A (112̄0) slab of rhombohedral ordered CdS₀.₇₅Te₀.₂₅ (space group R3m) (slab thickness = 6.3 Å) was studied in HISS+SOC, where its ionization potential equals 6.25 eV.
Within DFT-HSE06, a neutral Pb monovacancy (next to 2 Se and 4 Te) in orthorhombic ordered PbSe₀.₂₅Te₀.₇₅ (space group Cmmm) (relative to the pure elements, supercell of 32 atoms) (remark: doubtful: it includes the strain energy of another functional's geometry) is found to have a formation energy of 2.55 eV.
orthorhombic ordered AlAs₀.₈Sb₀.₂ (space group Imm2) was studied in DFT-PBEsol, where its heat of formation equals -0.35 eV/atom.
Within OFR2, tetragonal intermetallic ZrNb₅Au₂ (space group P4̄m2) is found to have a density of states N(E) averaged over approximately EF ± 0.4 eV of 1.057 states/eV per atom and an energy relative to the composition-weighted average of Nb₃Au and Zr₃Au in their Pm3̄n forms of 1.820 meV atom⁻¹.
Within DFT-r2SCAN, a neutral Mg-on-Al antisite in rhombohedral intermetallic Mg₃Ag₄Al (space group R3̄m) (calculated in a cell of 32 atoms) is found to have a density of states N(E) averaged over approximately EF ± 0.4 eV of 0.259 states/eV per atom.
Within optPBE-vdW, CrAu8Ag2 (space group P-1) (remark: not the ground state) is found to have a density of states N(E) averaged over approximately EF ± 0.4 eV of 0.369 states/eV per atom, a spin polarization near the Fermi level of 18.04 % and a maximum spin magnetic moment on a single atom of 3.534 μ_B.
CdHg5Se6 (space group P31m) was studied in PET-OMAD-S+D3(BJ) (machine-learned potential), where its cell volume per atom equals 27.8 Å³ per atom.
A sheet of 4Hb-TaS2 (space group P63/mmc) (2 layers) was studied in rVV10, where its computed E_gap equals 0.00 eV.
Within rev-vdW-DF2, B substituting for Al (site 1 of 3) in In3Ga2Al3As8 (space group Cm) (1 in 9) (remark: doubtful: it includes the strain energy of another functional's geometry) is found to have a substitution energy of 1.97 eV.
Within DFT-r2SCAN, a neutral N monovacancy (next to 1 Cr, 4 Nb and 1 Ti) in tetragonal Cr₂Ti₂NbN₅ (chromium titanium niobium nitride) (space group I4mm) (calculated in a cell of 50 atoms) (remark: not the ground state) is found to have a mean outward relaxation of the nearest neighbours around the defect of -0.109 Å and a maximum atomic displacement in the host lattice of 0.153 Å.
Within DFT (LDA), orthorhombic AlAsO₄ (space group Cmmm) is found to have a directional harmonic mean hole mass ⟨1/mh*⟩⁻¹ of 1.242 mₑ.
Within DFT-HSE06, a (010) slab of monoclinic ZnWO₄ (zinc tungsten oxide) (space group P2₁/c) (slab thickness = 4.7 Å) is found to have an ionization potential of 8.17 eV.
Within HSE12, a neutral S monovacancy (site 2 of 4) in monoclinic Hf₃VS₈ (hafnium vanadium sulfide) (space group P2/m) (calculated in a cell of 24 atoms) is found to have a total magnetization of the cell of 4.004 μ_B and a maximum spin magnetic moment on a single atom of 1.814 μ_B.
O replacing Cl (site 2 of 4) in monoclinic ordered Ga₀.₅Al₀.₅Cl₂ (space group P2₁/c) (substitution level 1/16) was studied in r2SCAN+rVV10, where its total magnetization of the cell equals 1 μ_B.
A (100) slab of tetragonal Zr₂Ni₂Sb (zirconium nickel antimonide) (space group P4/mbm) (slab thickness = 10.2 Å) was studied in DFT-HSE06, where its workfunction equals 3.44 eV.
Within DFT-HSE06, a (100)-oriented film of CaZn₂GaSi (calcium zinc gallium silicide) (approximately 8 Å thick, indexed in the ordered unit cell, with Ba on the outermost Ca sites) is found to have a density of states N(E) averaged over approximately EF ± 0.2 eV of 0.261 states/eV per atom.